Simulation summary

HSE06 run on MgScNi (space group P4/mmm), neutral Va_Ni center, 24-atom supercell, referenced to the pure elements (remark: doubtful: it includes the strain energy of another functional's geometry) finished: formation energy = 1.2 eV